First-principles data

When the vacancy–boron complex (V$_{\mathrm{Ga}}$–B$_{\mathrm{Ga}}$) in cubic AsGa (charge -2, spin 1/2, about Cs symmetry, nucleus: As with 1 B at 2.13 Å and 2 Ga at 2.50 Å, with the most spin) is calculated with r²SCAN on HSE06 geometries (remark: the isotropic part lacks core polarization; in a test radical the isotropic part was over 25% off the all-electron value), the isotropic ⁷⁵As hyperfine coupling a is 256 MHz and the axial ⁷⁵As hyperfine coupling b (A∥ = a + 2b) is 173 MHz.